## Na2HgMnCl6 [P21/c]
r2SCAN+U results
computed minimum direct band gap: 2.21 eV
computed Eg^SOC: 2.20 eV

## CaMg₂Br₆ [C2/m]
hybrid DFT (HSE06) results
computed minimum direct band gap: 5.42 eV
computed Eg^SOC: 5.29 eV
computed smallest direct gap including spin–orbit coupling (SOC): 5.29 eV

## Cs₅S₂F [C2/c]
hybrid DFT (HSE06) results
computed minimum direct band gap: 3.27 eV
computed Eg^SOC: 3.27 eV

## BaScIrO6 [P312]
hybrid DFT (HSE06) results
computed minimum direct band gap: 1.36 eV

## orthorhombic perovskite CaCoO3 [Pnma]
hybrid DFT (HSE06) results
computed minimum direct band gap: 0.59 eV

## BaNpMoO6 [C2]
r2SCAN+U results
computed minimum direct band gap: 1.21 eV
computed Eg^SOC: 1.11 eV

## WO₃ [Pm]
hybrid DFT (HSE06) results
computed minimum direct band gap: 4.07 eV
computed Eg^SOC: 3.93 eV
computed smallest direct gap including spin–orbit coupling (SOC): 3.96 eV
measured: WO3 (P21/c): smallest direct gap 3.5 eV (direct optical gap, photoelectrochemical); WO3 (phase not stated): band gap 2.8 eV (orthorhombic)

## RbLiPuCl₆ [P3̄1c]
hybrid DFT (HSE06) results
computed minimum direct band gap: 2.91 eV

## Li₃MnCr₂S₆ [C2/m]
DFT (r2SCAN) results
computed minimum direct band gap: 0.19 eV

## Cs₂BaUSe₄ [P2/m]
hybrid DFT (HSE06) results
computed minimum direct band gap: 2.45 eV

## KPdAsS4 [I4/mcm]
hybrid DFT (HSE06) results
computed minimum direct band gap: 2.75 eV
computed Eg^SOC: 2.48 eV

## Na₂GdIO₆ [P2₁/c]
hybrid DFT (HSE06) results
computed minimum direct band gap: 4.66 eV
computed Eg^SOC: 4.56 eV

## huntite-type PrGa₃(BO₃)₄
hybrid DFT (HSE06) results
remark: 4f levels left out
computed minimum direct band gap: 6.77 eV

## Pb₂AcPaS₆ [R3]
hybrid DFT (HSE06) results
computed minimum direct band gap: 2.87 eV
computed Eg^SOC: 2.40 eV
computed smallest direct gap including spin–orbit coupling (SOC): 2.64 eV

## CsZnScS₃ [Cmcm]
hybrid DFT (HSE06) results
computed minimum direct band gap: 3.24 eV
computed Eg^SOC: 3.16 eV

## C6H5AgN2O2S [P212121]
hybrid DFT (HSE06) results
computed minimum direct band gap: 3.40 eV
computed Eg^SOC: 3.36 eV